Formula  System  Theory  d_H-Cu (new bond, product state) [Å]
Cu2O(100) with a bridging OH density of 5.6 nm⁻², as a model of the native oxide on Cu  reaction C4H12NOSi* + H2 → C4H13NOSi + H* at a full inhibitor layer of bis(dimethylamino)dimethylsilane (bound by SiMe2(NMe2)2 + H* → SiC4H12N* + C2H7N; 1.4 per nm²), lateral cell area: 1.43 nm²  r2SCAN+rVV10  1.57